Calculated properties

Y on Sr's site in SrSeO3 (P21/m) was studied in r2SCAN with HSE06 band edges, where its emission linewidth at 300 K for hole capture by the 0 charge state equals 0.86 eV.
A native tellurium interstitial in HgZn₃Te₄ (Pmn2₁, no. 31) was studied in HSE06, where its double donor level (2+/+) above Ev equals 0.10 eV, its double donor level (2+/+) below Ec equals 1.55 eV, its donor level (+/0) above Ev equals 0.37 eV and its donor level (+/0) below Ec equals 1.27 eV.